First-principles data

rVV10 gives W2SeTe3 [Pmc2_1, #26] (remark: doubtful) an electron effective mass of 0.51 m_e.

HSE predicts that S substituting for Se (next to 3 As) in Sn2As2Se5 [P-3m1] (1 in 20) (remark: doubtful: it includes the strain energy of another functional's geometry) has a substitution energy of 0.2 eV.

r²SCAN+SOC predicts that Cl at the C position (site 1 of 2) in NbHf4C2N3 [Cm, #8] (1/6 substitution) has a density of states within about 0.4 eV of the Fermi level of 0.311 states/eV per atom.

LDA gives MgScNO [P4/mmm] a volume of 10 Å³/atom.